Simulation summary

compound	symmetry	functional	remark	formation energy [eV per atom]
SnAgCuAu	Ama2, #40	PET-OMat-S (machine-learned potential)	-	-0.02
AlWS4	Pmmm, #47	HSE06 hybrid DFT	doubtful: it includes the strain energy of another functional's geometry	-0.50
CuK4RbSb2	R-3m, #166	r2SCAN meta-GGA	-	-0.49
C9H7P3	P-1, #2	r2SCAN+D3(BJ)	doubtful: it includes the strain energy of another functional's geometry	0.25
Ru2Ni3PtAl6	P4/mmm	PET-OMat-S (machine-learned potential)	-	-0.72
Mn2Au5Si	Pbam	DFT-LDA	doubtful: it includes the strain energy of another functional's geometry	0.16
SnCoAu2	F-43m, #216	BEEF-vdW	-	0.19
C20H28O4	P-1, #2	DFT-LDA	doubtful: it includes the strain energy of another functional's geometry	-0.22